DFT results

formula	observed	theory	formation energy per atom [eV/atom]
chalcopyrite CdSiAs2	formation enthalpy -74.5 kJ/mol	SevenNet-l3i5+D3(BJ) (machine-learned potential)	-0.09